formula	space group	system	theory	remark	result
LiSr2CuO4	P4/mmm	Mg substituting for Li, 1 in 4	HSE06	-	calculated gap between the highest occupied and lowest unoccupied levels 0.000 eV
Co-Ni compound CoNi	-	(001)-oriented film, t_film ≈ 8 Å, surface ∥ parent {10-11}_hex, Fe replacing the outermost Co	r2SCAN	-	net spin moment 1.5 μ_B/atom
manganese cobalt aluminum boride MnCoAlB2	Amm2	(010) surface, 5.8 Å thick layer	r2SCAN	-	work function Φ 4.8 eV
P2Te3	C2/m	-	vdW-DF3-opt1	-	calculated VBM–CBM gap 0.0 eV
CrAl12	-	(001) film, about 8 Å thick	PBEsol	doubtful	DOS within ~0.2 eV of E_F 0.436 states/eV per atom
Mg-Rh-Cu compound Mg3RhCu2	P-3m1	(10-10) surface, 3.8 Å thick layer	HSE06	doubtful: it includes the strain energy of another functional's geometry	specific surface energy 1.2 J m-2
Fe5Co3Pd2	P4/mmm	(101) surface, 10.8 Å film	HSE06	-	net spin moment 2.2 μ_B/atom
pyrochlore iridate Ir2O7Y2	-	Se incorporated on the O sublattice (next to 2 Ir), 1 of 28 replaced	PBEsol	-	substitution energy 4.6 eV
Ba2ZrTaO6	Fm-3m	-	MACE-MPA-0 (machine-learned potential)	-	K_0 147 GPa
Ba2IP7	P2_1/m	neutral vacant Ba site (next to 1 I and 10 P), 40 atoms per supercell	r2SCAN	-	average outward breathing displacement of the defect's nearest neighbours -0.011 Å; largest displacement magnitude among host-lattice atoms 0.172 Å
barium cerium nitride BaCeN2	P6_3/mmc	neutral vacant Ce site, 32 atoms per supercell	PBEsol+SOC	doubtful: the moment doesn't fit the electron count, so bands are partly filled on this k-mesh	cell spin magnetic moment 3.444 μB; maximum site-projected spin moment 0.281 μB; largest orbital moment magnitude on any atom 0.035 μB
scandium hafnium telluride ScHfTe4	P2/m	-	r2SCAN+D3(BJ)	-	lattice constant a 6.641 Å; lattice parameter b 3.972 Å; cell parameter along the c axis 6.895 Å
S2Se3TeZr3	-	neutral Se on the Zr site (next to 1 S, 4 Se and 1 Te) in a sheet, 27-atom supercell, elemental reference states	PBEsol	-	E_form 4.7 eV
AcScTeO6	P312	-	LAK	-	calculated largest eigenvalue gap in the neighborhood of the Fermi level 3.788 eV; calculated gap between the highest occupied and lowest unoccupied levels 3.788 eV
Li6S2Se	I4/mmm	-	r2SCAN	doubtful	electron effective mass m* 0.39 m_0
Ba-Sr-Mg-In compound BaSrMgIn	F-43m	(110) surface, 5.8 Å thick layer	r2SCAN+D3(BJ)	-	specific surface energy 0.5 J m-2
Fe-Co-Ni compound Fe2CoNi3	P-3m1	(11-20) surface, 3.7 Å thick layer	HSE06	doubtful: the cells may be in different spin or electronic states, so their differences needn't come from the stated change	work function Φ 3.9 eV
titanium nickel nitride Ti6Ni2N	C2/m	(100) surface, 5.0 Å thick layer	PBEsol+DMFT	-	largest long-lived d-shell local moment in the paramagnetic state 0.304 μB; highest instantaneous on-site magnetic moment of the d electrons 1.699 μB; mass enhancement m*/m 1.378
zirconium nickel silicide ZrNiSi	P4/nmm	-	PBEsol	-	DOS within ~0.4 eV of E_F 0.652 states/eV per atom
Ge5Se3SnTe3	Cm	In incorporated on the Ge sublattice (site 2 of 5), x_In = 6.67%	LDA	-	calculated gap between the highest occupied and lowest unoccupied levels 0.000 eV
magnesium vanadium oxide Mg2V2O7	C2/m	P incorporated on the O sublattice (4-fold site), 1 of 21 replaced	MS1	-	cell spin magnetic moment 0.999 μB; maximum site-projected spin moment 0.338 μB
Hf-Cr-Mn compound Hf2CrMn3	R-3m	-	LDA	-	net spin moment 0.2 μ_B/atom
BaMg2NO8P	P3	-	rSCAN	-	average volume per atom 14 A^3/atom
IrNiO4	I41md	-	HSE06	-	net spin moment 0.1 μ_B/atom
Rh-Ni-Ga compound Rh3NiGa2	P-3m1	(11-20) surface, 6.3 Å thick layer	r2SCAN	-	specific surface energy 1.9 J m-2
As3PPu4	Pm-3m	-	HSE06	-	calculated VBM–CBM gap 0.0 eV
hafnium titanium germanide Hf5Ti5Ge6	Amm2	-	PBEsol+DMFT	-	largest long-lived d-shell local moment in the paramagnetic state 0.203 μB; highest instantaneous on-site magnetic moment of the d electrons 1.637 μB
cobalt silicide Co7Si	Fm-3m	-	PBEsol+DMFT	-	largest long-lived d-shell local moment in the paramagnetic state 0.654 μB; highest instantaneous on-site magnetic moment of the d electrons 1.611 μB
WMo3Se8	Imm2	neutral W-on-Mo antisite (site 1 of 2), 24-atom cell, from the pure elements	r2SCAN	doubtful: it includes the strain energy of another functional's geometry	E_form 0.4 eV
CNO2Sc4(100) surface	I4/mmm	9.0 Å thick layer	MS1	-	DOS within ~0.2 eV of E_F 0.162 states/eV per atom
Fr2WOCl5	I4mm	(100) surface, 14.3 Å film	HSE06	-	DOS within ~0.2 eV of E_F 0.508 states/eV per atom
AlCaN3Si(100) surface	P2_1	4.9 Å thick layer	PBEsol	-	E_vac − E_CBM 1.4 eV